Task: estimate the r2SCAN result for Ge on Y's site in orthorhombic YF3 (Pnma).
Answer: nearest-neighbour Ge–F distance, charge state +1 1.80 angstrom, off-center displacement of Ge (charge state +1) 0.44 angstrom, nearest-neighbour Ge–F distance, charge state -3 2.22 angstrom and off-center displacement of Ge (charge state -3) 0.75 angstrom

Task: estimate the DD-RSH-CAM result for a germanium-for-calcium substitution (GeCa) in fluorite calcium difluoride.
Answer: nearest-neighbour Ge–F distance, charge state +2 1.75 angstrom, off-center displacement of Ge (charge state +2) 0.47 angstrom, nearest-neighbour Ge–F distance, charge state -1 2.19 angstrom, off-center displacement of Ge (charge state -1) 0.83 angstrom, nearest-neighbour Ge–F distance, charge state -3 2.30 angstrom and off-center displacement of Ge (charge state -3) 1.04 angstrom